Simulation summary

Nb3Mo9Mn8C4 (space group R32, rhombohedral)
functional: DFT (r2SCAN)
E_form: -0.1 eV/atom

Ni3Si2O5(OH)4 (space group P31m)
functional: r2SCAN+U
E_form: -1.9 eV/atom

Na2MgF4 (space group I4/mmm, tetragonal)
functional: hybrid DFT (HSE06)
calculated min. direct gap: 8.40 eV

Y4Mn3Ga4Al (space group R3m, rhombohedral)
functional: DFT (r2SCAN)
K0: 72 GPa